Calculated properties

Calculations on lithium aluminum diselenide [P-4m2, #115] with PET-MAD-S 1.6 (machine-learned potential) yield a volume of 22.9 Å³/atom.

Calculations on SnCdNa2STe3 [Cm, #8] with GGA-PBEsol yield a volume of 31.9 Å³/atom.